[HSE06 ΔSCF on r2SCAN+rVV10 geometries] bare a-Al2O3, surface O atom (bonded to 2 Al; 3.7 Å below the adsorbate-free surface's top heavy atom) beside reacted MeOH (split into CH3O (on Al) and H (on O)), areal coverage of 0.90 per square nanometer (remark: one small patch, and a learned potential made the glass; other products may be lower): O 1s binding energy (referenced to the vacuum level of the adsorbate-free surface, calibrated to one measured line) = 535.47 eV, oxygen 1s core-electron binding energy shift (ΔCEBE) from the same level in the substrate = -1.35 eV
[PBEsol ΔSCF on r2SCAN+rVV10 geometries] hydroxylated monoclinic HfO2(001) surface (7.6 bridging OH/nm²), surface O atom (bonded to Hf, and to Hf of the adsorbate; 0.7 Å above the adsorbate-free surface's top heavy atom) beside the adsorbed product of the step O-H* + (O)2Hf(NMe2)2* → (O)3Hf(NMe2)* + HNMe2 (earlier: Hf(NMe2)4 binds at O-H and loses NMe2 as HNMe2, then the grafted group loses NMe2 as HNMe2 to another O-H), areal coverage of 0.95 per square nanometer (remark: its lab check passed, but had no case like this; the product may have lower forms): O 1s binding energy (referenced to the vacuum level of the adsorbate-free surface, calibrated to one measured line) = 534.43 eV, oxygen 1s core-electron binding energy shift (ΔCEBE) from the same level in the substrate = -0.97 eV
[PBEsol ΔSCF on r2SCAN+rVV10 geometries] amorphous SiO2 with 4.1 Si-CH3 per nm², O atom (in C12H28HfO4; bonded to C and Hf; one of 3 alike) of reacted Hf(OiPr)4 (split into C9H21HfO3 (on O) and C3H7O (on Si)), coverage 0.34 per nm² (remark: its lab check passed, but had no case like this; one small patch, and a learned potential made the glass; other products may be lower): O 1s binding energy (referenced to the vacuum level of the adsorbate-free surface, calibrated to one measured line) = 536.19 eV, oxygen 1s core-electron binding energy shift (ΔCEBE) from the same level in the substrate = -1.12 eV
[HSE06 ΔSCF on r2SCAN+rVV10 geometries] hydroxylated monoclinic ZrO2(-111) surface (4.5 bridging OH/nm²), surface O atom (bonded to H and Zr; accepting an H bond from O; 0.8 Å above the adsorbate-free surface's top heavy atom) beside intact adsorbed BuOH, areal coverage of 0.75 per square nanometer (remark: its lab check passed, but had no case like this; a bond of the surface opens): O 1s binding energy (referenced to the vacuum level of the adsorbate-free surface, calibrated to one measured line) = 535.83 eV, oxygen 1s core-electron binding energy shift (ΔCEBE) from the same level in the substrate = 1.20 eV
[r2SCAN ΔSCF on r2SCAN+rVV10 geometries] bare w-ZnO(10-10), surface O atom (bonded to 3 Zn, and to C of the adsorbate; 0.3 Å below the adsorbate-free surface's top heavy atom) beside intact adsorbed HCOOH, areal coverage of 0.75 per square nanometer (remark: at best metastable, as a reacted form is lower): O 1s binding energy (referenced to the vacuum level of the adsorbate-free surface, calibrated to one measured line) = 536.72 eV, oxygen 1s core-electron binding energy shift (ΔCEBE) from the same level in the substrate = 1.26 eV, ΔBE_initial(O 1s) vs. substrate peak = 0.67 eV, final-state contribution to the O 1s core-level shift relative to the substrate peak = 0.59 eV